Calculated properties

the gas-phase reaction Ru(Me-amd)2(CO)2 → Ru(Me-amd)2(CO) + CO, Me-amd: N,N'-dimethylacetamidinato | a collision-limit estimate on CCSD(T)//PBE0-D3(BJ) (remark: not checked against measurements) | log10 of an upper bound on the high-pressure rate constant in s⁻¹ at 200 °C -0.8 | log10 of an upper bound on the high-pressure rate constant in s⁻¹ at 300 °C 2.5
near-interface Ge dangling bond backed by three Ge, GeO2 on Ge(111), 1.0 Å into the Ge from interface 1, total charge 0, reaction: Ge• + H2 → Ge-H + H | r²SCAN+rVV10 (remark: one path at one site in one model; the released atom ends up bonded, not free; may include a change elsewhere in the stack; not checked against measurements) | ETS − EFS 0.83 eV
RuAl (Pm-3m), randomly placed In atoms on Ru sites, 2.8 per 100 lattice sites, or 6% of the Ru sites | PBEsol | typical In–In NN distance 4.74 Å | typical dNN(In→Ru) 2.84 Å | typical dNN(In→Al) 2.73 Å | typical Ru–Ru NN distance 2.96 Å | typical dNN(Ru→Al) 2.53 Å | typical Al–Al NN distance 2.86 Å
clean Ru(0001) single-crystal surface, ordered monolayer of the thiol C6HF5S (R-SH → RS* + ½ H2, R = pentafluorophenyl), areal density 3.97 nm⁻², 2-molecule supercell | rev-vdW-DF2 | average number of bonds between adsorbate and surface, Nb 3 per molecule | bond length ⟨r(S_mol–Ru_surf)⟩ 2.33 Å
SiH2Cl2 adsorbed on bare IrO2(110), coverage 0.83 per nm², intact | vdW-DF2 (remark: the thin slab distorts; at best metastable, as a reacted form is lower in r2SCAN+rVV10) | d_min(Cl_ads-Ir_surf) 2.60 Å
α-cristobalite SiO2(101) surface with 4.9 single silanol groups per nm², band of the Si-O stretch of OH bonded to Si (the lower in wavenumber of 2 such; one mode per cell) at the reacting site before the step O-Mo(NMe2)3* → O-MoH(NMe2)2* + MeN=CH2 (earlier: Mo(NMe2)4 binds at O-H and loses NMe2 as HNMe2), 1.6 nm² per periodic cell | r²SCAN+rVV10 (remark: such values missed their lab check in r2SCAN+rVV10) | harmonic frequency 908 cm-1 | harmonic frequency ω of the deuterated analog (D for H) 909 cm-1
amorphous oxide with a metal composition of In:Ga:Zn = 2:3:1, O atom (bonded to 2 In and 2 Zn; 3.95 Å from the defect) at an O vacancy (charge 0; the missing O was bonded to 1 In, 2 Ga and 1 Zn; nearest metals In at 1.6 Å, Ga at 1.7 Å, Ga at 2.3 Å, Zn at 2.8 Å and Ga at 3.4 Å) | r2SCAN (remark: such values missed their lab check; a learned potential made the glass) | ¹⁷O quadrupole coupling C_Q (eQV_zz/h) 1.33 MHz | η (EFG) 0.10
cubic SrTiO3 (Pm-3m), Ir on Sr's site, in the growth that favours it most, with chemical potentials relative to the elements of 0 eV for Ir and -5.83 eV for Sr | r²SCAN with HSE06 band edges (remark: not checked against measurements) | defect formation energy ΔHD,q (q = +4, EF = EV) -2.98 eV | defect formation energy ΔHD,q (q = +3, EF = EV) -2.32 eV | defect formation energy ΔHD,q (q = +2, EF = EV) -0.96 eV | defect formation energy ΔHD,q (q = +1, EF = EV) 0.55 eV | defect formation energy ΔHD,q (q = 0, EF = EV) 3.20 eV | defect formation energy ΔHD,q (q = -1, EF = EV) 5.50 eV
In replacing Hf near the interface of an amorphous HfO2 layer on amorphous In2O3, site in the amorphous HfO2 film, 5.4 Å off interface 1, CN = 7 (O) | HSE06 (remark: one site in one model; shallow levels aren't counted; includes a wider rearrangement of the stack) | most stable defect charge state with the Fermi energy at the amorphous In2O3 valence-band edge 1 e | defect charge state with the Fermi level at the conduction band edge of amorphous In2O3 -1 e
uncovered (111) face of iridium, band of the antisymmetric C-H stretch of CH3 bonded to Ir (2 modes per cell) at the reacting site after the step Pt(MeCp)Me3 → Pt(MeCp)Me2* + Me*, 1.0 nm² per periodic cell | rev-vdW-DF2 (remark: other bonds also changed, which the equation doesn't show; the product may have lower forms) | average length of the bonds undergoing the stretching vibration 1.102 Å
Ge vacancy near the SiO2/relaxed Si0.25Ge0.75(001) interface, 3.3 Å into Si0.25Ge0.75 from interface 2, local environment 3 Ge + 1 Si | HSE06 (remark: one site in one model; a nearby site is lower; a lower state of another sort isn't counted; this method missed its lab check) | U_eff (q = 0) 0.37 eV | U_eff (q = -1) 0.52 eV | U_eff (q = -2) 0.50 eV
pyridine adsorbed on clean ZrN(100), associative (non-dissociative) adsorption at 0.73 nm⁻² | r²SCAN+rVV10 (remark: this method missed its lab check) | electronic adsorption energy ΔE_ads, exothermic negative -2.32 eV